Computed values

amorphous InGaZnO4 of low density (4.75 g/cm³), O atom (of a hydroxyl; neighbours Ga at 1.87 Å (which has 4 O), Ga at 1.90 Å (4 O); H at 1.000 Å; 1.0 Å from the defect) at interstitial H (charge +1; as a hydroxyl; nearest metals Ga at 2.5 Å, Ga at 2.5 Å, Zn at 2.6 Å, In at 2.9 Å and In at 3.2 Å) | LAK ΔSCF on r2SCAN geometries (remark: a learned potential made the glass; the structure isn't a minimum in HSE06; without the cell's charged background, about 0.2 eV higher per unit of positive charge) | O 1s core-level shift (CLS) from the mean O binding energy in the pristine film: 2.12 eV
α-quartz SiO$_{2}$ (space group P3$_{2}$21, no. 154), K at an interstitial site, charge +1, atom: O with 2 Si at 1.64 Å and 1 K at 2.58 Å, 2.6 Å from the defect | PBEsol ΔSCF on r2SCAN geometries (remark: such values missed their lab check) | O 1s core-level shift relative to the perfect crystal: 1.09 eV